Sc4InAl2GaN8 (P2/m), +2% uniaxial strain along [010]; PBEsol; lattice parameter a 5.353 Å; b-axis lattice constant 3.147 Å; c lattice constant 10.24 Å; crystal density 5.184 g cm⁻³; avg. NN distance r$_{NN}$ 2.140 Å; min. N–1NN distance 2.083 Å
PdAuSn2 (P-3m1); PBEsol; lattice parameter a 4.160 Å; c lattice constant 5.590 Å; crystal density 10.72 g cm⁻³; avg. NN distance r$_{NN}$ 2.752 Å; min. Pd–1NN distance 2.738 Å; first-shell Pd bond distance (max.) 2.795 Å